First-principles data

## titanium disilicide (space group Fddd), Al dissolved, chemical potentials bounded by the elemental phases or spontaneous vacancy formation, competing compounds not considered
optB86b-vdW on r2SCAN geometries results
remark: the same calculation in r2SCAN missed its lab check
Q (V_Si mechanism, equilibrium, Ti-rich, from the most stable site): 2.36 eV
activation energy for Si-vacancy-mediated diffusion at equilibrium under Si-rich conditions, referenced to the most stable site: 3.18 eV